* MnLiNaO$_{3}$ in C2/m, no. 12: r²SCAN+U (remark: the magnetic order is undecided) total magnetic moment per atom 0.50 μB/atom
* AgKF$_{5}$ in P2$_{1}$, no. 4: r²SCAN total magnetic moment per atom 0.00 μB/atom
* Pt$_{3}$Nb in Pmmn, no. 59: r²SCAN total magnetic moment per atom 0.00 μB/atom
* Mn$_{5}$Sb$_{2}$O$_{12}$ in I4$_{1}$/acd, no. 142: r²SCAN (remark: the magnetic order is undecided) total magnetic moment per atom 0.00 μB/atom
* WLuB$_{4}$ in Cmmm, no. 65: GGA-PBE total magnetic moment per atom 0.00 μB/atom
* alpha-Ga-type B: GGA-PBE total magnetic moment per atom 0.00 μB/atom
* Al$_{4}$CuCoV in P4/mmm, no. 123: r²SCAN total magnetic moment per atom 0.28 μB/atom
* Li3AlSiO5 in Cm: r²SCAN total magnetic moment per atom 0.00 μB/atom
* MgSiAs2 in P21: r²SCAN total magnetic moment per atom 0.00 μB/atom
* Tl2MnVCl6 in Fm-3m: r²SCAN total magnetic moment per atom 0.00 μB/atom
* Ag$_{2}$KPS$_{4}$ in I-42m, no. 121: GGA-PBE total magnetic moment per atom 0.00 μB/atom
* Si$_{2}$O$_{5}$H$_{2}$ in C2, no. 5: r²SCAN+rVV10 total magnetic moment per atom 0.00 μB/atom